Simulation summary

crystal & space group & case & functional & remark & result \\
\hline
HfZrO4 & Pc & C on O's site, polar orthorhombic phase, Hf and Zr in alternate (001) planes, charge +1, spin 1/2, on the O site with 2 Hf and 2 Zr at a mean 2.19 Å, about C1 symmetry, nucleus: Hf with 6 O at 2.02 to 2.36 Å and 1 C at 2.53 Å, 2.53 Å from the atom with the most spin & DFT-HSE06 & this charge is never the stable one & net spin on the atom (in its Voronoi cell) 0.039 electrons; net s spin on the atom (in its PAW sphere) 0.001 electrons; net p spin on the atom (in its PAW sphere) 0.004 electrons; net d spin on the atom (in its PAW sphere) 0.024 electrons \\
diamond (carbon) & - & O$_{\mathrm{C}}$, neutral defect with 2 unpaired electrons & DFT-PBEsol & from a small supercell, whose images affect the defect strongly & on-site force constant of O (softest direction) 14.7 eV/Å²; on-site force constant of O (intermediate direction) 29.7 eV/Å²; on-site force constant of O (stiffest direction) 38.1 eV/Å² \\
rutile-phase TiO$_2$ containing 1 Al in place of Ti and 1 F in place of O per 8 formula units & - & most stable candidate in the search, (101) layer of P1 symmetry locked in plane to the RuO$_2$ lattice & r2SCAN+rVV10 & not checked against measurements; for one orientation of the dopants & strain energy relative to the stress-free cell 9.6 meV per formula unit; mean in-plane stress (positive if tensile) -3.7 GPa; strain imposed on the film's plane through the basal lattice constant (positive if tensile) -2.29 %; strain imposed on the film's plane through lattice constant c (positive if tensile) 5.54 % \\
tetragonal rutile tin dioxide & - & S$_{\mathrm{O}}$, defect charge of 0 & DFT-r2SCAN & such values missed their lab check & initial-state O 1s binding-energy shift from the perfect crystal (mean over 2 atoms 3.3 Å from the defect's centre) 0.01 eV; initial-state O 1s binding-energy shift from the perfect crystal (one atom 4.2 Å from the defect's centre) 0.30 eV; initial-state O 1s binding-energy shift from the perfect crystal (mean over 2 atoms 4.3 Å from the defect's centre) 0.21 eV; initial-state O 1s binding-energy shift from the perfect crystal (mean over 2 atoms 5.2 Å from the defect's centre) -0.13 eV \\